crystal & symmetry & system & method & result \\
\hline
HfTiZn2 & P4mm & on the lattice of HfTiAg2 & r²SCAN & mean nearest-neighbor separation 2.803 Å; average distance from the Zn site to its first coordination shell 2.948 Å \\
niobium monoxide (NbO) & Pm-3m, cubic & under uniaxial strain of +1% in the [111] direction, other dimensions fixed & r²SCAN & mean nearest-neighbor separation 2.116 Å; shortest center-to-vertex distance in the Nb coordination polyhedron 2.116 Å; maximum distance from Nb to its first-shell neighbors 2.116 Å \\
AlCa3O & Pm-3m, cubic & -0.5% uniaxial strain parallel to [110] & r²SCAN & mean nearest-neighbor separation 2.606 Å \\
SnCu2Sb & R-3m, rhombohedral & lattice fixed to that of Au2SnSb & PBEsol & mean nearest-neighbor separation 2.789 Å; mean bond length between the Cu site and its 6 nearest neighbours 2.827 Å \\
CdTi2 & I4/mmm, tetragonal & lattice fixed to that of Ti2Zn & r²SCAN & mean nearest-neighbor separation 2.732 Å; mean bond length between the Cd site and its 12 nearest neighbours 2.878 Å \\
AuFe4Nb & F-43m, cubic & lattice fixed to that of ZrFe4Au & r²SCAN & mean nearest-neighbor separation 2.591 Å; mean bond length between the Nb site and its 16 nearest neighbours 2.922 Å \\
Mo2W3C5 & Amm2 & on the lattice of Ta2W3C5 & r²SCAN & mean nearest-neighbor separation 2.220 Å; mean bond length between the Mo site and its 6 nearest neighbours 2.235 Å \\
ordered In0.4Sc0.6N & R3m, rhombohedral & lattice fixed to that of Ga2Sc3N5 & r²SCAN & mean nearest-neighbor separation 2.032 Å; mean bond length between the In site and its 4 nearest neighbours 2.080 Å \\